DFT results

We ran DFT (PBEsol) on Ba2FeNbO6 (P4/mmm) (P4/mmm order with 67% unlike pairs) and found that its electronic density of states near the Fermi level (within about 0.4 eV) is 0.215 states/eV per atom, its spin polarization near the Fermi level is -47.07 %, its largest local magnetic moment (spin contribution) is 3.549 Bohr magnetons and its ΔE relative to the P4/mmm ordered structure (33% unlike pairs) is 0.150 meV/atom.
We ran DFT (PBEsol) on ScTlSSe (No. 160) and found that its lowest optical-branch frequency at the BZ center (negative for an imaginary mode) is 51.12 cm^-1.
When lithium indium telluride (No. 115) is calculated with PET-OMat-S (machine-learned potential), the GH is 9.16 GPa, the isotropic Young's modulus in the Voigt–Reuss–Hill (VRH) scheme is 24.57 GPa, the C11 is 48.86 GPa, the C12 is 14.40 GPa, the C13 is 19.50 GPa and the C33 is 30.68 GPa.
We ran DFT (PBEsol) on Sn2SSe (No. 166) (-1% equibiaxial strain in (11-20)) and found that its volume is 25 Å³ per atom.